Relaxed structures from a DFT study of one H2 molecule in amorphous GeSe

They can include metastable forms, forms that only their symmetry keeps from distorting, and reference structures, such as a clean host or a free molecule. Many lattices were held, and may come from another functional. Learned potentials proposed many of the starting structures, and made any amorphous part.

A cell of the film with one added H2 (52 Ge, 2 H and 52 Se atoms), relaxed in r2SCAN+rVV10:
106
Lattice="14.0916 0.0484 0.2731 0.0524 14.2498 0.4409 0.2779 0.4466 14.1601" pbc="T T T"
Se 13.552 0.602 0.447
Se 6.011 2.265 0.399
Se 2.857 1.567 0.471
Se 10.51 6.445 0.519
Ge 0.762 6.443 0.786
Ge 3.306 6.81 0.774
Ge 0.673 2.491 0.893
Se 8.55 13.649 1.023
Ge 8.024 3.423 1.257
Se 2.035 10.778 1.432
Se 11.395 3.391 1.751
Ge 8.75 1.167 2.092
Ge 3.309 8.907 2.265
Ge 4.503 1.604 2.501
Ge 8.5 11.722 2.557
Se 5.536 9.755 2.705
Se 3.61 5.249 2.76
Ge 5.984 6.404 2.755
Se 4.508 13.371 2.805
Ge 13.168 6.589 2.942
Se 12.674 8.917 3.009
Ge 10.946 1.494 3.17
Se 0.739 13.196 3.229
Se 0.512 2.692 3.261
Se 8.887 8.005 3.395
Se 7.375 4.325 3.496
Ge 11.504 4.877 3.584
Ge 13.258 0.691 3.796
Ge 6.572 12.888 3.858
Se 7.332 0.853 4.075
Se 10.354 12.568 4.069
Ge 9.266 5.784 4.164
Se 2.313 8.483 4.504
Se 0.224 5.95 4.765
Ge 5.769 9.316 5.042
Ge 3.222 6.144 5.167
Se 5.75 6.812 5.226
Se 3.166 0.81 5.298
Ge 12.085 8.942 5.334
Se 10.346 2.109 5.398
Ge 8.267 9.271 5.374
Ge 12.787 3.933 5.543
Ge 1.391 13.355 5.516
Ge 10.306 10.699 5.585
Se 13.443 0.27 6.145
Se 13.833 10.437 6.099
Ge 3.618 9.688 6.233
Se 6.244 12.206 6.169
Ge 9.134 14.134 6.198
Ge 9.05 5.817 6.605
Ge 1.697 2.291 6.883
Ge 13.068 7.205 6.964
Ge 2.575 11.821 7.087
Se 11.374 5.315 7.245
Ge 4.419 13.503 7.227
Se 8.798 8.059 7.357
Se 3.727 3.617 7.803
Ge 7.588 4.122 7.832
Se 10.562 11.661 7.778
Se 7.337 0.703 7.928
Se 4.006 8.322 8.11
Ge 12.839 10.926 8.197
Ge 1.929 6.916 8.333
Se 1.649 0.532 8.7
Se 10.989 0.468 8.826
Ge 4.987 0.306 8.997
Ge 0.997 11.303 8.965
Se 13.549 3.643 9.199
Ge 9.533 3.9 9.451
Se 6.582 5.732 9.519
Ge 0.786 8.855 9.516
Se 12.454 8.915 9.463
Ge 8.766 0.492 9.74
Ge 11.53 2.573 9.818
Se 5.237 12.089 9.905
Ge 2.92 3.875 9.985
Ge 1.007 2.256 10.19
Ge 8.816 9.617 10.42
Se 10.341 5.867 10.57
Se 2.596 6.104 10.606
Ge 8.302 7.108 10.722
Se 8.436 2.5 11.208
Ge 0.866 12.033 11.374
Se 4.487 2.832 11.469
H 5.995 0.7 11.621
Ge 6.582 4.215 11.574
Se 8.805 12.842 11.609
Ge 6.569 11.973 11.816
Ge 1.117 9.583 11.886
Se 6.925 9.662 12.048
H 6.567 0.5 12.058
Se 12.939 13.222 12.143
Ge 13.634 1.186 12.228
Se 11.618 2.383 12.189
Se 3.457 9.489 12.36
Se 10.495 9.532 12.359
Se 2.563 13.329 12.389
Ge 12.032 7.497 12.567
Se 7.598 6.655 13.089
Ge 9.571 5.043 13.469
Se 0.706 4.823 13.619
Ge 3.551 11.554 13.602
Ge 4.268 4.087 13.783
Se 13.89 8.736 14.016
Se 5.702 12.482 13.997
Ge 8.844 8.72 14.122

A cell of the film with one added H2 (52 Ge, 2 H and 52 Se atoms), relaxed in r2SCAN+rVV10:
106
Lattice="13.6775 -0.109 0.2481 -0.1084 13.5992 -0.0274 0.2457 -0.0335 14.3749" pbc="T T T"
Ge 8.506 4.606 0.211
Ge 9.514 11.286 0.181
H 12.212 12.705 0.197
Se 0.475 7.853 0.271
Se 4.217 8.446 0.323
Se 2.701 4.706 0.468
Se 6.146 3.528 0.623
Ge 12.829 9.793 0.743
Se 9.706 1.675 0.816
Se 13.556 1.915 0.85
Ge 3.861 12.176 0.836
H 12.451 12.73 0.907
Se 11.461 5.183 0.997
Se 7.247 10.624 1.275
Se 2.134 10.769 1.729
Ge 3.704 2.047 2.031
Ge 6.817 8.261 2.216
Ge 0.32 5.82 2.464
Ge 5.974 5.105 2.596
Se 4.818 13.459 2.649
Se 10.227 11.748 2.696
Se 8.554 4.726 2.837
Ge 13.657 3.153 2.915
Ge 9.516 2.467 3.06
Ge 3.098 8.715 3.295
Ge 12.191 10.323 3.278
Se 9.071 8.253 3.517
Se 1.725 1.916 3.795
Se 5.082 3.277 4.046
Ge 1.657 11.66 4.009
Se 13.185 12.464 3.975
Se 8.037 1.023 4.146
Se 2.306 5.752 4.175
Se 4.967 10.333 4.153
Se 11.601 2.508 4.362
Se 12.244 6.394 4.367
Ge 8.759 10.62 4.438
Se 1.294 9.38 4.803
Ge 3.948 12.506 4.883
Ge 2.872 3.617 5.356
Ge 8.597 6.586 5.391
Se 6.124 7.244 5.73
Ge 9.825 0.179 5.765
Ge 11.18 4.609 5.814
Ge 0.57 6.61 5.856
Ge 6.89 3.232 6.031
Ge 6.456 9.766 6.109
Se 10.735 10.275 6.164
Se 5.745 1.148 6.725
Se 13.498 4.035 6.995
Ge 9.889 8.164 7.044
Se 8.098 12.381 7.164
Se 9.25 2.065 7.308
Se 1.976 0.913 7.411
Se 2.768 6.924 7.8
Se 4.758 10.221 7.921
Se 12.033 13.301 8.019
Se 5.998 4.649 8.121
Se 12.079 7.74 8.126
Ge 5.289 7.2 8.166
Se 1.282 10.725 8.173
Ge 4.08 1.394 8.434
Ge 10.087 11.491 8.434
Se 9.746 4.874 8.62
Ge 7.515 0.572 8.804
Se 8.407 8.589 8.927
Ge 10.901 1.668 9.136
Ge 1.764 12.834 9.126
Ge 4.229 3.653 9.377
Ge 13.615 4.418 9.38
Ge 2.346 5.29 9.476
Ge 5.973 11.667 9.496
Ge 12.455 10.057 9.608
Ge 11.558 5.929 9.673
Ge 2.414 9.284 10.044
Ge 8.193 6.075 10.141
Ge 4.015 13.113 10.09
Ge 13.258 13.451 10.183
Se 9.59 0.064 10.485
Ge 10.112 9.096 10.718
Ge 13.314 2.345 10.759
Se 5.851 7.937 11.217
Se 13.674 8.578 11.218
Se 7.557 3.317 11.431
Ge 5.177 3.115 11.608
Se 2.694 6.329 11.614
Se 10.309 6.679 11.629
Ge 6.275 10.294 11.644
Se 1.709 2.656 11.775
Se 12.281 12.025 11.811
Se 8.664 10.5 12.036
Se 2.606 10.989 11.975
Se 11.473 3.125 12.132
Ge 4.688 0.722 12.223
Ge 8.67 1.308 12.486
Ge 0.331 10.581 12.568
Se 6.629 13.384 12.933
Ge 1.361 4.792 12.979
Ge 12.972 6.271 13.442
Ge 5.868 6.994 13.406
Ge 4.895 4.689 13.479
Se 3.09 0.323 14.048
Ge 5.617 10.466 14.093
Se 10.959 9.09 14.21
Se 8.064 7.098 14.422
Ge 11.858 2.962 14.486

A cell of the film with one added H2 (52 Ge, 2 H and 52 Se atoms), relaxed in r2SCAN+rVV10:
106
Lattice="13.6775 -0.109 0.2481 -0.1084 13.5992 -0.0274 0.2457 -0.0335 14.3749" pbc="T T T"
Ge 8.523 4.571 0.214
Ge 9.516 11.28 0.178
Se 0.457 7.887 0.319
Se 4.217 8.422 0.324
Se 2.701 4.708 0.458
Se 6.166 3.492 0.619
Ge 12.815 9.845 0.734
Se 9.713 1.707 0.787
Se 13.488 1.688 0.908
Ge 3.857 12.155 0.861
H 7.361 0.104 0.952
Se 11.532 5.123 1.004
Se 7.254 10.576 1.281
H 7.607 -0.01 1.65
Se 2.121 10.749 1.739
Ge 3.685 2.032 2.083
Ge 6.837 8.233 2.216
Ge 0.299 5.748 2.406
Ge 5.992 5.083 2.586
Se 10.237 11.815 2.674
Se 4.74 13.432 2.729
Se 8.575 4.718 2.838
Ge 13.661 3.058 2.894
Ge 9.543 2.453 3.058
Ge 3.076 8.677 3.284
Ge 12.181 10.368 3.257
Se 9.089 8.29 3.513
Se 1.728 1.885 3.839
Ge 1.644 11.619 4.03
Se 13.198 12.473 4.024
Se 5.086 3.27 4.051
Se 2.308 5.724 4.142
Se 4.947 10.298 4.146
Se 8.053 1.046 4.188
Se 12.255 6.35 4.333
Se 11.624 2.461 4.374
Ge 8.766 10.671 4.418
Se 1.26 9.332 4.789
Ge 3.91 12.439 4.943
Ge 2.879 3.629 5.367
Ge 8.647 6.607 5.379
Se 6.174 7.231 5.734
Ge 9.825 0.215 5.823
Ge 11.192 4.577 5.796
Ge 0.586 6.592 5.813
Ge 6.881 3.238 6.043
Ge 6.472 9.757 6.079
Se 10.737 10.329 6.159
Se 5.737 1.143 6.728
Se 13.504 4.023 6.995
Ge 9.915 8.212 7.031
Se 8.092 12.39 7.19
Se 1.94 0.906 7.414
Se 9.218 2.095 7.367
Se 2.787 6.931 7.781
Se 4.775 10.188 7.891
Se 12.008 13.321 8.05
Se 5.988 4.638 8.113
Se 12.13 7.808 8.124
Se 1.322 10.683 8.125
Ge 5.308 7.202 8.166
Ge 4.056 1.378 8.427
Ge 10.078 11.521 8.472
Se 9.801 4.962 8.565
Ge 7.503 0.591 8.821
Se 8.43 8.628 8.917
Ge 1.73 12.81 9.111
Ge 10.892 1.691 9.169
Ge 4.221 3.643 9.369
Ge 13.634 4.427 9.373
Ge 2.36 5.302 9.458
Ge 12.567 10.047 9.464
Ge 5.968 11.641 9.485
Ge 11.598 5.969 9.683
Ge 8.239 6.144 10.112
Ge 2.418 9.274 10.086
Ge 3.985 13.078 10.071
Ge 13.242 13.441 10.224
Se 9.587 0.069 10.498
Ge 10.153 9.162 10.703
Ge 13.355 2.349 10.754
Se 5.87 7.909 11.221
Se 13.661 8.657 11.222
Se 7.551 3.304 11.407
Ge 5.173 3.103 11.597
Se 2.713 6.359 11.59
Se 10.332 6.71 11.618
Ge 6.269 10.275 11.641
Se 1.719 2.679 11.808
Se 8.655 10.5 12.038
Se 2.59 11.003 11.983
Se 12.313 12.234 12.028
Se 11.511 3.099 12.137
Ge 4.644 0.714 12.19
Ge 8.626 1.297 12.482
Ge 0.293 10.672 12.575
Se 6.599 13.318 12.754
Ge 1.38 4.841 12.961
Ge 5.878 6.972 13.412
Ge 4.909 4.663 13.486
Ge 12.983 6.299 13.466
Se 3.11 0.311 14.063
Ge 5.618 10.444 14.104
Se 10.952 9.08 14.241
Se 8.073 7.072 14.419
Ge 11.914 2.901 14.482

A cell of the film with one added H2 (52 Ge, 2 H and 52 Se atoms), relaxed in r2SCAN+rVV10:
106
Lattice="13.6775 -0.109 0.2481 -0.1084 13.5992 -0.0274 0.2457 -0.0335 14.3749" pbc="T T T"
Se 9.314 1.623 0.205
Ge 9.557 11.253 0.161
H 0.18 12.724 0.177
Ge 8.472 4.664 0.281
Se 4.192 8.468 0.292
Se 0.42 7.778 0.367
Se 2.64 4.704 0.47
Se 6.092 3.546 0.633
Ge 12.806 9.731 0.765
Ge 3.849 12.16 0.807
Se 13.131 1.623 0.921
H 0.075 12.501 0.884
Se 11.372 5.023 1.016
Se 7.245 10.67 1.251
Se 2.196 10.696 1.763
Ge 3.693 2.032 1.948
Ge 6.823 8.327 2.226
Ge 0.356 5.653 2.445
Ge 5.934 5.1 2.634
Se 4.837 13.464 2.577
Se 10.271 11.819 2.659
Ge 9.621 2.318 2.886
Ge 13.51 3.005 2.902
Se 8.462 4.661 2.885
Ge 12.188 10.332 3.276
Ge 3.23 8.713 3.35
Se 9.076 8.348 3.51
Se 1.701 1.811 3.675
Se 5.043 3.194 4.031
Ge 1.704 11.629 4.022
Se 13.229 12.433 4.011
Se 8.029 1.022 4.227
Se 2.319 5.647 4.153
Se 5.042 10.401 4.17
Se 12.288 6.328 4.303
Ge 8.782 10.723 4.437
Se 11.639 2.444 4.517
Se 1.384 9.352 4.827
Ge 3.981 12.574 4.836
Ge 2.81 3.471 5.307
Ge 8.606 6.599 5.3
Se 6.139 7.266 5.695
Ge 9.839 0.203 5.821
Ge 6.981 3.01 5.771
Ge 11.21 4.584 5.777
Ge 0.619 6.581 5.816
Ge 6.503 9.788 6.134
Se 10.76 10.335 6.187
Se 5.783 1.05 6.817
Se 13.533 4.059 7.006
Ge 9.951 8.169 7.002
Se 8.139 12.382 7.269
Se 9.248 2.078 7.383
Se 1.962 0.914 7.468
Se 2.791 6.938 7.793
Se 4.78 10.295 7.884
Se 6.001 4.633 8.064
Ge 5.342 7.112 8.133
Se 12.163 7.806 8.127
Se 11.998 13.302 8.143
Se 1.361 10.719 8.178
Ge 4.069 1.406 8.479
Ge 10.119 11.446 8.468
Se 9.822 4.955 8.581
Ge 7.514 0.632 8.803
Se 8.447 8.616 8.882
Ge 10.966 1.761 9.154
Ge 1.75 12.836 9.188
Ge 4.255 3.695 9.352
Ge 13.67 4.441 9.372
Ge 2.371 5.323 9.477
Ge 12.598 10.028 9.512
Ge 5.991 11.679 9.493
Ge 11.623 5.977 9.686
Ge 8.257 6.187 10.074
Ge 2.463 9.279 10.102
Ge 4.025 13.105 10.118
Ge 13.249 13.437 10.307
Se 9.736 0.192 10.679
Ge 10.164 9.177 10.677
Ge 13.387 2.37 10.754
Se 5.859 7.923 11.207
Se 13.701 8.594 11.225
Se 7.547 3.401 11.409
Ge 5.131 3.172 11.616
Se 2.692 6.357 11.627
Se 10.327 6.747 11.601
Ge 6.293 10.267 11.617
Se 1.717 2.684 11.855
Se 11.558 3.314 12.019
Se 8.676 10.512 12.025
Se 2.593 10.989 12.027
Se 12.348 12.169 12.089
Ge 4.692 0.772 12.218
Ge 8.514 1.405 12.346
Ge 0.31 10.572 12.612
Ge 1.319 4.846 12.976
Se 6.668 13.459 12.961
Ge 5.86 7.006 13.411
Ge 4.86 4.715 13.509
Ge 12.882 6.251 13.521
Se 3.094 0.341 14.026
Ge 5.618 10.461 14.065
Ge 11.653 2.848 14.349
Se 10.934 9.011 14.269
Se 8.037 7.157 14.437

A cell of the film with one added H2 (52 Ge, 2 H and 52 Se atoms), relaxed in r2SCAN+rVV10:
106
Lattice="13.6775 -0.109 0.2481 -0.1084 13.5992 -0.0274 0.2457 -0.0335 14.3749" pbc="T T T"
Se 9.282 1.592 0.204
Ge 8.538 4.639 0.289
Se 4.184 8.462 0.282
Se 2.683 4.746 0.468
Se 0.329 7.8 0.47
Se 6.151 3.567 0.63
Ge 12.827 9.86 0.734
Ge 3.824 12.167 0.799
Se 13.078 1.224 1.009
Se 11.53 4.727 1.044
Se 7.208 10.68 1.259
H 10.793 7.491 1.514
Se 2.123 10.753 1.728
Ge 3.724 2.012 1.963
H 11.036 7.145 2.132
Ge 6.762 8.353 2.248
Ge 0.368 5.531 2.413
Ge 6.024 5.114 2.636
Se 4.848 13.436 2.574
Se 10.21 11.884 2.651
Ge 13.546 2.826 2.842
Ge 9.678 2.281 2.896
Se 8.549 4.651 2.886
Ge 12.129 10.401 3.235
Ge 3.093 8.699 3.292
Se 8.959 8.452 3.615
Se 1.777 1.756 3.705
Se 5.084 3.205 4.009
Ge 1.659 11.641 4.016
Se 13.194 12.471 4.021
Se 2.337 5.64 4.141
Se 8.037 1.041 4.247
Se 4.955 10.337 4.154
Se 12.319 6.211 4.298
Se 11.711 2.348 4.531
Ge 8.719 10.83 4.494
Se 1.278 9.357 4.786
Ge 3.959 12.541 4.825
Ge 2.869 3.48 5.304
Ge 8.594 6.64 5.349
Ge 7.005 3.019 5.764
Ge 11.262 4.478 5.788
Ge 0.629 6.546 5.809
Se 6.129 7.276 5.758
Ge 9.824 0.21 5.861
Ge 6.45 9.797 6.115
Se 10.732 10.374 6.197
Se 5.782 1.068 6.811
Se 13.578 4.038 7.035
Ge 9.951 8.207 7.025
Se 8.126 12.397 7.315
Se 1.978 0.916 7.431
Se 9.234 2.1 7.406
Se 2.786 6.946 7.783
Se 4.76 10.308 7.887
Se 5.992 4.649 8.076
Se 12.175 7.834 8.136
Se 11.986 13.336 8.138
Ge 5.328 7.125 8.177
Se 1.336 10.721 8.157
Ge 4.068 1.418 8.476
Ge 10.121 11.476 8.497
Se 9.836 4.981 8.572
Ge 7.496 0.67 8.812
Se 8.451 8.64 8.906
Ge 1.754 12.841 9.142
Ge 10.959 1.789 9.176
Ge 4.247 3.706 9.357
Ge 13.676 4.467 9.397
Ge 2.375 5.351 9.485
Ge 12.589 10.046 9.549
Ge 5.974 11.697 9.496
Ge 11.626 6.001 9.685
Ge 8.271 6.213 10.077
Ge 2.46 9.28 10.068
Ge 4.004 13.114 10.121
Ge 13.277 13.466 10.277
Se 9.73 0.201 10.687
Ge 10.167 9.205 10.723
Ge 13.439 2.384 10.76
Se 5.91 7.937 11.225
Se 13.715 8.628 11.265
Se 7.548 3.393 11.405
Ge 5.129 3.177 11.618
Se 2.74 6.404 11.62
Se 10.338 6.753 11.614
Ge 6.267 10.296 11.624
Se 1.732 2.724 11.908
Se 8.648 10.57 12.019
Se 2.659 11.006 11.978
Se 11.608 3.232 12.06
Se 12.37 12.199 12.055
Ge 4.656 0.783 12.227
Ge 8.487 1.394 12.348
Ge 0.377 10.651 12.601
Ge 1.367 4.921 12.978
Se 6.634 13.461 12.966
Ge 5.91 7.024 13.431
Ge 4.908 4.731 13.51
Ge 12.877 6.206 13.595
Se 3.047 0.331 14.031
Se 10.987 9.302 14.036
Ge 5.594 10.467 14.072
Ge 11.744 2.583 14.346
Se 8.068 7.165 14.492
Ge 9.722 11.389 14.519

A cell of the film with one added H2 (52 Ge, 2 H and 52 Se atoms), relaxed in r2SCAN+rVV10:
106
Lattice="13.6775 -0.109 0.2481 -0.1084 13.5992 -0.0274 0.2457 -0.0335 14.3749" pbc="T T T"
Se 9.28 1.628 0.241
Ge 9.554 11.286 0.214
Ge 8.496 4.676 0.314
Se 4.212 8.477 0.352
Se 2.666 4.72 0.507
Se 0.403 7.795 0.495
Se 6.128 3.579 0.664
Ge 12.828 9.795 0.831
Ge 3.868 12.172 0.842
Se 13.077 1.428 1.021
Se 11.445 4.906 1.095
Se 7.253 10.685 1.309
Se 2.181 10.746 1.768
Ge 3.723 2.031 1.91
Ge 6.838 8.331 2.269
Ge 0.436 5.656 2.467
Se 4.881 13.479 2.588
Ge 5.939 5.122 2.675
Se 10.235 11.84 2.724
Ge 9.587 2.356 2.919
Ge 13.501 2.984 2.88
Se 8.467 4.696 2.921
Ge 12.181 10.376 3.31
Ge 3.188 8.759 3.401
Se 1.761 1.83 3.633
Se 9.101 8.346 3.556
Se 13.233 12.496 3.929
Ge 1.702 11.702 4.017
Se 5.085 3.193 4.054
Se 2.378 5.683 4.202
Se 5.023 10.426 4.212
Se 8.04 1.04 4.303
Se 12.375 6.407 4.287
Se 11.547 2.606 4.517
Ge 8.783 10.703 4.503
Ge 3.983 12.624 4.843
Se 1.354 9.44 4.867
Ge 2.849 3.463 5.306
Ge 8.617 6.608 5.351
Se 6.147 7.292 5.743
Ge 7.003 3.021 5.809
Ge 11.226 4.743 5.779
Ge 9.891 0.248 5.869
H 13.393 0.725 5.885
Ge 0.674 6.638 5.852
Ge 6.487 9.82 6.179
Se 10.775 10.339 6.247
H 13.448 1.355 6.281
Se 5.799 1.071 6.868
Se 13.544 4.144 7.045
Ge 9.992 8.163 7.061
Se 8.17 12.41 7.289
Se 9.284 2.097 7.45
Se 2.015 0.93 7.553
Se 2.795 6.961 7.847
Se 4.778 10.334 7.946
Se 6.008 4.663 8.111
Ge 5.352 7.138 8.18
Se 12.201 7.833 8.212
Se 1.36 10.735 8.248
Se 11.992 13.235 8.287
Ge 10.086 11.418 8.534
Ge 4.112 1.419 8.557
Se 9.861 4.968 8.63
Ge 7.537 0.648 8.835
Se 8.46 8.6 8.928
Ge 10.987 1.735 9.227
Ge 1.777 12.847 9.261
Ge 4.269 3.717 9.402
Ge 13.686 4.462 9.419
Ge 2.383 5.342 9.53
Ge 6.017 11.698 9.549
Ge 12.611 10.046 9.6
Ge 11.646 5.99 9.757
Ge 8.282 6.18 10.128
Ge 2.465 9.282 10.157
Ge 4.05 13.116 10.192
Ge 13.281 13.44 10.407
Se 9.737 0.18 10.742
Ge 10.167 9.181 10.733
Ge 13.402 2.38 10.792
Se 5.878 7.939 11.255
Se 13.71 8.636 11.334
Se 7.556 3.394 11.434
Ge 5.142 3.192 11.661
Se 2.714 6.388 11.674
Se 10.338 6.747 11.668
Ge 6.306 10.282 11.67
Se 1.724 2.716 11.916
Se 11.584 3.298 12.082
Se 8.686 10.519 12.086
Se 2.64 10.994 12.082
Se 12.403 12.237 12.235
Ge 4.681 0.797 12.284
Ge 8.505 1.401 12.387
Ge 0.36 10.629 12.702
Ge 1.337 4.886 13.02
Se 6.654 13.472 13.025
Ge 4.887 4.74 13.544
Ge 5.884 7.028 13.459
Ge 12.878 6.251 13.627
Se 3.061 0.334 14.084
Ge 5.635 10.468 14.117
Se 10.971 9.065 14.3
Ge 11.681 2.74 14.395
Se 8.062 7.182 14.48

A cell of the film with one added H2 (52 Ge, 2 H and 52 Se atoms), relaxed in r2SCAN+rVV10:
106
Lattice="13.6775 -0.109 0.2481 -0.1084 13.5992 -0.0274 0.2457 -0.0335 14.3749" pbc="T T T"
Se 9.229 1.6 0.234
Ge 9.511 11.322 0.171
Ge 8.456 4.646 0.269
Se 4.178 8.445 0.287
Se 2.63 4.744 0.463
Se 0.328 7.829 0.487
Se 6.072 3.547 0.588
Ge 12.789 9.854 0.779
Ge 3.818 12.149 0.756
Se 13.012 1.373 1.005
Se 11.413 4.884 1.099
Se 7.211 10.663 1.241
Se 2.125 10.753 1.728
Ge 3.689 1.999 1.903
Ge 6.796 8.321 2.219
Ge 0.367 5.597 2.435
Se 4.873 13.443 2.481
Ge 5.906 5.089 2.604
Se 10.229 11.876 2.673
Ge 9.623 2.322 2.887
Ge 13.501 2.917 2.861
Se 8.433 4.654 2.867
Ge 3.093 8.691 3.279
Ge 12.169 10.415 3.276
Se 9.064 8.364 3.496
Se 1.731 1.788 3.655
Se 5.038 3.167 3.994
Ge 1.706 11.663 4.019
Se 13.23 12.491 4.043
Se 5.003 10.281 4.092
Se 8.035 1.02 4.22
Se 2.313 5.641 4.172
Se 12.308 6.306 4.287
Ge 8.749 10.73 4.433
Se 11.646 2.439 4.527
Se 1.323 9.386 4.81
Ge 4.058 12.519 4.764
Ge 2.827 3.452 5.296
Ge 8.643 6.606 5.29
Ge 6.989 3.011 5.726
Se 6.162 7.214 5.697
Ge 9.852 0.222 5.828
Ge 11.219 4.585 5.776
Ge 0.612 6.575 5.833
Ge 6.46 9.747 6.087
Se 10.755 10.352 6.164
Se 5.852 1.012 6.748
Ge 9.944 8.198 7.004
Se 2.194 0.473 7.1
Se 13.514 4.077 7.07
Se 8.17 12.371 7.27
Se 9.23 2.096 7.388
Se 2.776 6.935 7.792
Se 4.748 10.273 7.84
Se 5.914 4.565 8.011
Ge 5.339 7.048 8.125
Se 12.142 7.846 8.145
Se 11.994 13.369 8.114
Se 1.308 10.611 8.224
Ge 4.095 1.285 8.349
Ge 10.157 11.468 8.459
H 1.463 2.268 8.594
Se 9.782 4.992 8.558
Ge 7.523 0.627 8.786
Se 8.42 8.66 8.87
Ge 1.765 12.769 9.077
Ge 10.93 1.779 9.177
H 1.674 2.569 9.254
Ge 4.158 3.615 9.275
Ge 13.586 4.52 9.441
Ge 2.33 5.333 9.48
Ge 5.979 11.646 9.451
Ge 12.576 10.052 9.61
Ge 11.552 6.034 9.682
Ge 8.201 6.235 10.042
Ge 2.435 9.205 10.143
Ge 4.006 13.058 10.082
Ge 13.408 -0.075 10.262
Se 9.709 0.19 10.685
Ge 10.119 9.21 10.692
Ge 13.262 2.451 10.832
Se 5.851 7.924 11.196
Se 13.679 8.589 11.313
Se 7.48 3.372 11.362
Ge 5.06 3.139 11.558
Se 2.708 6.371 11.623
Se 10.247 6.769 11.599
Ge 6.259 10.27 11.603
Se 1.569 2.745 11.987
Se 8.634 10.548 12.025
Se 2.637 10.973 12.003
Se 12.417 12.212 12.009
Se 11.43 3.312 12.103
Ge 4.621 0.75 12.183
Ge 8.456 1.4 12.345
Ge 0.352 10.631 12.624
Se 6.602 13.444 12.924
Ge 1.275 4.958 13.006
Ge 5.851 6.99 13.392
Ge 4.826 4.704 13.454
Ge 12.802 6.295 13.627
Se 3.015 0.308 13.993
Ge 5.59 10.44 14.048
Se 10.938 9.118 14.233
Ge 11.624 2.72 14.402
Se 8.025 7.145 14.42

A cell of the film with one added H2 (52 Ge, 2 H and 52 Se atoms), relaxed in r2SCAN+rVV10:
106
Lattice="14.2856 0.0375 0.1469 0.0337 13.5841 0.0156 0.1496 0.0178 14.1704" pbc="T T T"
Ge 10.35 5.665 0.193
Ge 0.041 5.624 0.273
Se 7.606 12.498 0.269
Se 3.524 2.443 0.472
Se 12.774 2.806 0.584
Ge 2.642 10.167 0.677
Se 4.022 12.455 0.684
Ge 7.189 7.162 0.849
Se 2.986 6.312 1.131
Ge 14.156 12.545 1.105
Se 9.509 7.633 1.185
Ge 6.596 4.785 1.369
Se 12.18 10.961 1.548
Ge 4.183 4.38 1.714
Se 6.195 9.17 1.678
Ge 6.018 0.238 1.799
Ge 11.123 3.999 1.856
Se 9.332 2.409 2.04
Ge 0.328 1.732 2.174
Ge 11.06 13.064 2.662
Se 1.173 11.275 2.814
Ge 7.79 3.842 3.317
Se 14.058 7.629 3.254
Ge 13.508 9.961 3.345
Se 0.446 3.906 3.386
Se 2.765 0.982 3.539
Se 6.853 12.403 3.634
Ge 3.861 3.151 3.796
Ge 5.675 8.59 3.904
Ge 12.429 4.365 3.982
Se 13.092 0.469 4.07
Se 5.41 6.257 4.29
Se 10.015 11.564 4.403
Se 3.876 9.921 4.539
Ge 6.091 2.597 4.735
Se 9.106 5.192 4.722
Se 10.634 8.116 4.776
Ge 12.548 6.703 4.928
Ge 11.824 10.191 5.16
Ge 12.135 2.315 5.33
Ge 6.345 0.231 5.443
Se 9.854 1.655 5.397
Ge 2.866 7.156 5.567
Se 7.285 9.061 5.603
Ge 2.599 1.146 5.946
Ge 3.195 3.614 6.097
Ge 6.54 6.655 6.546
Se 0.918 8.743 6.51
Se 4.306 13.145 6.589
Ge 8.871 3.64 6.726
Ge 10.181 13.063 6.713
Se 1.724 5.217 6.833
Ge 5.133 9.958 6.787
Se 5.507 3.596 6.883
Se 0.776 13.566 6.976
Ge 13.223 7.518 7.217
Se 7.749 13.185 7.29
Se 4.387 7.645 7.575
Ge 12.011 9.648 7.584
Ge 12.342 2.659 7.804
Se 10.942 4.566 7.807
Se 9.831 10.389 8.211
Ge 1.637 10.174 8.459
Se 11.392 0.82 8.994
Ge 1.025 1.118 9.049
Se 14.23 3.27 9.127
Se 3.34 1.789 9.269
Se 13.136 6.542 9.37
Se 13.431 10.576 9.361
Ge 5.135 13.432 9.391
H 2.853 5.092 9.514
Se 6.757 10.266 9.595
Ge 9.245 1.941 9.674
Se 9.307 7.11 9.727
H 3.539 5.204 9.794
Se 6.257 4.969 10.163
Se 1.919 8.196 10.196
Ge 8.881 9.383 10.199
Se 3.57 11.672 10.379
Ge 13.788 8.451 10.685
Se 0.242 13.299 10.753
Se 8.645 13.371 10.897
Ge 10.872 12.119 11.144
Ge 7.966 6.059 11.39
Se 10.565 3.255 11.508
Ge 5.211 10.104 11.518
Ge 3.721 2.369 11.722
Se 5.623 0.801 11.842
Ge 5.274 4.266 12.248
Se 9.791 10.111 12.227
Ge 2.303 13.123 12.159
Se 1.389 4.821 12.33
Ge 12.517 1.748 12.426
Ge 2.878 8.545 12.501
Se 6.716 7.642 12.737
Ge 8.962 4.428 12.913
Ge 3.513 6.048 12.865
Se 12.379 6.154 12.95
Ge 5.76 12.174 13.036
Ge 1.659 2.425 13.135
Ge 12.78 8.668 13.08
Ge 8.978 0.841 13.179
Se 1.067 11.196 13.214
Se 11.381 13.304 13.401
Ge 7.039 3.133 13.735
Se 0.762 8.077 13.921
